Calculated properties

Calculations on Al3BC3 (P-3c1, No. 165) with the study of doping limits (r²SCAN, against HSE06's band edges) yield a p-type doping limit above the valence-band top of 0.09 eV and a n-type doping limit below the conduction-band bottom of -0.21 eV.
Calculations on YS2 (P2_1/c, No. 14) with the study of doping limits (r²SCAN, against HSE06's band edges) yield a p-type doping limit above the valence-band top of -0.17 eV and a n-type doping limit below the conduction-band bottom of 0.12 eV.
With the study of doping limits (r²SCAN, against HSE06's band edges), we obtain for Ca3CdO8 (P2, No. 3) a p-type doping limit above the valence-band top of -0.32 eV and a n-type doping limit below the conduction-band bottom of 3.04 eV.
Calculations on W5TaKS12 (Pm, No. 6) with the study of doping limits (r²SCAN+rVV10, against HSE06's band edges) yield a p-type doping limit above the valence-band top of 0.87 eV, a n-type doping limit below the conduction-band bottom of 0.94 eV and a lower doping limit of 0.87 eV.
With the study of doping limits (r²SCAN, against HSE06's band edges), we obtain for LiNa2Ge3Se2S4 (P-1, No. 2) a p-type doping limit above the valence-band top of 0.83 eV.
Calculations on Ga10Rb3Sb7 (I4_1md, No. 109) with the study of doping limits (r²SCAN+rVV10, against HSE06's band edges) yield a p-type doping limit above the valence-band top of -0.11 eV.
Calculations on In2BaTe4 (Cccm, No. 66) with the study of doping limits (r²SCAN+rVV10, against HSE06's band edges) yield a p-type doping limit above the valence-band top of 0.32 eV and a n-type doping limit below the conduction-band bottom of -0.40 eV.
Calculations on alpha-NaFeO2-type HfSrN2 with the study of doping limits (r²SCAN, against HSE06's band edges) yield a p-type doping limit above the valence-band top of 0.50 eV and a n-type doping limit below the conduction-band bottom of -1.05 eV.
Calculations on GeSb2S4 (R-3m) with the study of doping limits (r²SCAN+rVV10, against HSE06's band edges) yield a p-type doping limit above the valence-band top of 0.57 eV and a n-type doping limit below the conduction-band bottom of 0.85 eV.
With the study of doping limits (r²SCAN+rVV10, against HSE06's band edges), we obtain for cubic RuTe2 a p-type doping limit above the valence-band top of -0.22 eV and a n-type doping limit below the conduction-band bottom of -1.56 eV.
Calculations on Li2SiTeS2 (Cmc21) with the study of doping limits (r²SCAN, against HSE06's band edges) yield a p-type doping limit above the valence-band top of 0.80 eV, a n-type doping limit below the conduction-band bottom of 0.71 eV and a lower doping limit of 0.71 eV.
With the study of doping limits (r²SCAN, against HSE06's band edges), we obtain for cubic SrGeO3 a p-type doping limit above the valence-band top of 0.94 eV and a n-type doping limit below the conduction-band bottom of -1.69 eV.
Calculations on Cu2SiO3 (P6_3/mmc, No. 194) with the study of doping limits (r²SCAN, against HSE06's band edges) yield a p-type doping limit above the valence-band top of -0.50 eV.
With the study of doping limits (r²SCAN, against HSE06's band edges), we obtain for IrEr6Rb7S14 (R-3, No. 148) a p-type doping limit above the valence-band top of -0.41 eV and a n-type doping limit below the conduction-band bottom of 1.03 eV.
Calculations on BiAsO4 (C2/c) with the study of doping limits (r²SCAN, against HSE06's band edges) yield a p-type doping limit above the valence-band top of 1.63 eV and a n-type doping limit below the conduction-band bottom of 1.09 eV.
Calculations on MgCu2GeSe4 (Pmn2_1, No. 31) with the study of doping limits (r²SCAN+rVV10, against HSE06's band edges) yield a p-type doping limit above the valence-band top of 0.06 eV and a n-type doping limit below the conduction-band bottom of 0.69 eV.